formula & symmetry & functional & ΔE relative to the Cmc21 ordered structure (33% unlike pairs) [meV/atom] \\
\hline
MgZn$_{2}$O$_{3}$ & Cm & DFT-PBE & -1.288 \\